First-principles data

Formula  System  Method  Remark  Result
dissociative ionization of gas-phase LaCl2Br by electron impact to give LaCl2⁺ + Br + 2e⁻  -  r2SCAN-D4//ωB97X-D3(BJ)  not checked against measurements  0 K thermochemical threshold energy 10.59 eV
bare (110) face of RuAl  surface Ru atom (bonded to 6 Al and 4 Ru, and to Cl of the adsorbate; level with the adsorbate-free surface's top heavy atom; one of 3 alike) beside reacted SnCl4 (split into Cl2Sn (on Ru) and 2 × Cl (on Al and Ru)), coverage 1.00 per nm²  r2SCAN+rVV10  other products may be lower  smallest bonded Ru–Al distance 2.52 angstrom; Ru-Al bond length (max) 2.66 angstrom; shortest Ru–Ru bond length 2.96 angstrom; d_max(Ru–Ru) 3.03 angstrom; bond length between surface Ru and adsorbate Cl 2.46 angstrom
elemental silicon  substitutional carbon dopant adjacent to an interstitial hydrogen atom, in its lowest form at each charge  DD-r2SCAN  -  lowest principal elastic dipole moment at charge -1 and EF = Ev (positive sign: defect expands the lattice) -14.4 eV; intermediate principal value of the force dipole tensor (elastic dipole, positive for dilation of the crystal) in the -1 charge state, EF at the valence band top -14.4 eV; highest principal component of the elastic dipole tensor, P_max (charge state -1, Fermi level at the valence band maximum, positive for expansion of the host) 6.3 eV
melt-quenched amorphous InGaZnO4 (quench rate 270 K/ps)  O atom (neighbours Ga at 1.81 Å (which has 4 O), Ga at 1.82 Å (4 O), Zn at 2.00 Å (4 O); 2.37 Å from the defect) at an O vacancy (charge +2; the missing O was bonded to 1 In, 1 Ga and 1 Zn; nearest metals Zn at 2.0 Å, In at 2.3 Å, Ga at 2.5 Å, Zn at 3.1 Å and In at 3.3 Å), 1 eV broadening, energy scale calibrated to ZnO's measured peak  r2SCAN with a full core hole  not checked against measurements; a learned potential made the glass  O K-edge XAS peak cross-section (1st of 2 peaks) 1.40 Mb; O K-edge XAS peak cross-section (peak 2 of 2) 0.64 Mb
wurtzite AlN with 41.7% Sc on the cation sublattice, the Sc atoms occupying only every other basal plane  stress-free, Al28Sc20N48 cell, uniform polarization reversal through the layered hexagonal structure  r2SCAN  the same calculation in r2SCAN+rVV10 missed its lab check; real films switch at far lower fields  Ec,int from the path's maximum slope, forward direction 15.0 MV/cm; intrinsic Ec from the steepest slope of the path (backward) 15.0 MV/cm
an isolated pair of neutral Tc and Sb atoms  lowest electronic state found, classical scattering by the repulsive part of the potential, by centre-of-mass energy  scalar-relativistic LDA  not checked against measurements  cross section for momentum transfer at an energy of 100 eV 5.30 Å²; cross section for momentum transfer at an energy of 300 eV 3.40 Å²; cross section for momentum transfer at an energy of 1000 eV 1.89 Å²; cross section for momentum transfer at an energy of 3000 eV 1.03 Å²
t-phase Hf0.5Zr0.5O2 (space group P42/nmc) with 12.5 cation% Y and 12.5 cation% Nb  stress-free, one quasi-random Hf12Zr12Y4Nb4O64 cell  r2SCAN+rVV10  -  density ρ 7.667 g/cm^3; effective frequency of the polar phonons 235 cm⁻¹
a free-standing (001) film of 7 cation layers cut from monoclinic (P21/c) HfO2  bare  r2SCAN+rVV10  not checked against measurements  cation Bader charge averaged over cation layer 1 on both sides (layer 1 = outermost) 2.59 e; cation Bader charge averaged over cation layer 2 on both sides (layer 1 = outermost) 2.65 e; cation Bader charge averaged over cation layer 3 on both sides (layer 1 = outermost) 2.65 e; cation Bader charge averaged over cation layer 4 on both sides (layer 1 = outermost) 2.65 e
adsorbate-free Co(0001) surface  ordered monolayer of the alcohol C8H18O (R-OH → RO* + ½ H2, R = octyl), 3.81 molecules per nm², 1 per cell  optB88-vdW on rev-vdW-DF2 geometries  not checked against measurements  ΔE_rxn per molecule (vs uncoated surface + gas, negative if favourable) -1.73 eV
Ag at an W site in a-W4N  mean over sites  RPBE on r2SCAN geometries  not checked against measurements; a learned potential made the glass; only 2 sites gave a value; sites were chosen for an easy hop of the host's atom  solute–vacancy binding energy for an adjacent W vacancy (positive = attraction) 0.47 eV; vacancy-mediated migration barrier into an adjacent W vacancy 0.20 eV; difference in vacancy-mediated diffusion activation energy from W self-diffusion, taken as barrier difference less vacancy binding energy -1.15 eV
Ru(0001) with an adatom  reaction Ru* + 2 Hhfac(g) → Ru(hfac)2(g) + H2(g) at the added Ru atom (originally bonded to 3 Ru), 1.57 nm² cell  RPBE//r2SCAN+rVV10  not checked against measurements; its electronic state is in doubt  overall reaction energy per atom removed 0.57 eV
perovskite SrTiO3 with 1 Sc for Ti and 1 interstitial H in 8 formula units  lowest arrangement found, stress-free, space group P1  r2SCAN+rVV10  not checked against measurements  O contribution to the valence band maximum 0.97; Ti contribution to the conduction band minimum 0.95
amorphous InGaZnO_x (In/Ga/Zn molar ratio 2/3/1)  In atom (bonded to 6 O; 2.57 Å from the defect) at interstitial H (charge -1; as a hydroxyl; nearest metals Zn at 2.4 Å, In at 2.5 Å, In at 2.5 Å, In at 2.6 Å and In at 2.9 Å)  HSE06 on r2SCAN geometries  such values missed their lab check, which had only other elements; a learned potential made the glass; metals trap two of the electrons, and in HSE06 such forms are almost never as stable as charge +1; includes a lasting rearrangement of the glass  ¹¹⁵In quadrupole coupling C_Q (eQV_zz/h) -311 MHz
dissociation of SiI3N(C(CH3)(NCH(CH3)2))(CH(CH3)2)* into SiI2N(C(CH3)(NCH(CH3)2))(CH(CH3)2)* and I* on Ni-terminated δ-Ni2Si(100) (b < a < c setting)  -  rev-vdW-DF2  this method missed its lab check; further bonds break past the saddle  ETS relative to the gas-phase reactant -1.86 eV
CHNH2 adsorbed on the Ir(111) surface  -  rev-vdW-DF2  -  nearest-neighbour C_ads–Ir_surf distance 2.06 angstrom; nearest-neighbour N_ads–Ir_surf distance 2.13 angstrom; d_C–H of the adsorbed species 1.10 angstrom; d_C–N of the adsorbed species 1.48 angstrom; d_N–H of the adsorbed species 1.03 angstrom
aluminium nitride  substitutional phosphorus on the aluminum site, charge +1, spin 1/2, about Cs symmetry, nucleus: Al with 4 N at 1.86 to 1.93 Å, 3.15 Å from the atom with the most spin, mean of 2 alike  HSE06  this charge is never the stable one; the isotropic part lacks core polarization  smallest-magnitude principal component of A(²⁷Al) 23.2 MHz; aluminum-27 A-tensor principal value ranked second by magnitude 23.6 MHz; aluminum-27 A-tensor principal value with the largest magnitude 29.2 MHz